DFT results

formula; system; theory; remark; result
Ga vacancy near the interface between Al2SiO5 and GaN(0001); 0.8 Å into the GaN from interface 1, the Ga face, (0001), of GaN against Al2SiO5, at a site bonded to 3 N + 1 O; r²SCAN; "one site in one model; the same calculation in HSE06 missed its lab check"; "transition level above valence band of GaN (+1/-1) 0.62 eV; transition level above valence band of GaN (-1/-2) 1.41 eV; transition level above valence band of GaN (-2/-3) 2.07 eV"
Ga vacancy near the interface between HfO2 and GaN(0001); 0.9 Å into the GaN from interface 1, the Ga face, (0001), of GaN against HfO2, at a site bonded to 3 N + 1 O; TASK; "one site in one model; a metastable level in HSE06; includes a wider rearrangement of the stack; the same calculation in HSE06 missed its lab check"; transition level above valence band of GaN (0/-1) 0.46 eV
O vacancy with added NH near the interface of SiO2 on the polar faces of GaN; 0.7 Å into the amorphous SiO2 from interface 1, the Ga face, (0001), of GaN against SiO2; TASK; "one site in one model; one charge is only metastable; the same calculation in HSE06 missed its lab check"; "transition level above valence band of GaN (+2/+1) -0.85 eV; transition level above valence band of GaN (+1/0) -0.36 eV"
an Al vacancy near the interface of pseudomorphic Al0.25Ga0.75N on GaN(0001); 6.1 Å into the Al0.25Ga0.75N from interface 2, the N face, (000-1), of GaN against Al0.25Ga0.75N, at a site bonded to 4 N; TASK; "one site in one model; a metastable level in HSE06; the defect moves or rebonds away from this site; the same calculation in HSE06 missed its lab check"; transition level above valence band of GaN (+3/+2) 0.59 eV
O vacancy with 2 H atoms added near the interface between Al2O3 and GaN(0001); 0.8 Å into the amorphous Al2O3 from interface 1, the Ga face, (0001), of GaN against Al2O3; TASK; "one site in one model; one charge is only metastable; the same calculation in HSE06 missed its lab check"; "transition level above valence band of GaN (+2/+1) 3.58 eV; transition level above valence band of GaN (+1/0) -0.10 eV"
a Si dangling bond (backed by three N) with added F near the interface of Si3N4 on the polar faces of GaN; 1.0 Å into the amorphous Si3N4 from interface 2, the N face, (000-1), of GaN against Si3N4; HSE; "one site in one model; a metastable level; the glass itself may hold the carrier; a lower structure may be missing; the carrier is trapped on other atoms nearby; this method missed its lab check"; transition level above valence band of GaN (+1/0) 0.61 eV
Ga vacancy near the pseudomorphic Al0.5Ga0.5N/GaN(0001) interface; 1.0 Å into the GaN from interface 1, the Ga face, (0001), of GaN against Al0.5Ga0.5N, at a site bonded to 4 N; r²SCAN; "one site in one model; the same calculation in HSE06 missed its lab check"; "transition level above valence band of GaN (0/-1) 0.91 eV; transition level above valence band of GaN (-1/-2) 1.33 eV; transition level above valence band of GaN (-2/-3) 1.73 eV"